DFT results

DFT-r2SCAN predicts that La2Pd3AlSi4 (P-4m2) has a mean interband ε2 from 800 to 2500 nm of 23.
DFT-r2SCAN predicts that Y2ZrIn (P4/mmm) has a mean interband ε2 from 800 to 2500 nm of 34.
DFT-r2SCAN predicts that Y2Rh5SnSi2 (P4/mbm) has a mean interband ε2 from 800 to 2500 nm of 25.
DFT-r2SCAN gives TaNbPtAu (P4mm) a mean interband ε2 from 800 to 2500 nm of 32.